Simulation summary

Cu₄ZnCdGe₂Te₈ (space group C2) was studied in HSE06, where its calculated band gap equals 0.44 eV.